Computed values

crystal	space group	system	method	result
In2Ga2AsSb3	P-4m2	on the lattice of In2Al2AsSb3	HSE	calculated minimum direct band gap 0.231 eV
tetragonal Cu2InGaS4	I-4, tetragonal	applied [001]–[110] shear of +3.6%	HISS	calculated minimum direct band gap 2.332 eV; ΔE vs. the undeformed cell 3.855 meV atom⁻¹; shear stress 1.719 GPa